Calculated properties

Calculations on a (100) slab of yttrium palladium arsenide (YPdAs) [Pnma, No. 62] (film thickness 3.5 Å) with r²SCAN yield an ionization energy of 2.41 eV.
Calculations on $\mathrm{Au_{B}}$ in CuBC$_4$N$_4$ (copper(I) tetracyanoborate) [P-43m, No. 215] (1 in every 4 substituted) with r²SCAN yield a mean distance from the doped site to its 4 nearest neighbours of 1.991 Å and a change in volume per atom of 2.021 %.
With OFR2, we obtain for neutral $\mathrm{V_{Sc}}$ in Sc-Ta-Ru-Ir compound ScTaRuIr [F-43m, No. 216] (32 atoms per supercell, pure elements as reference) (remark: doubtful: it includes the strain energy of another functional's geometry) a formation energy of 2.24 eV.
With HSEsol, we obtain for Zr3CoSi2 [Pnma] a density of states within about 0.4 eV of the Fermi level of 0.473 states/eV per atom.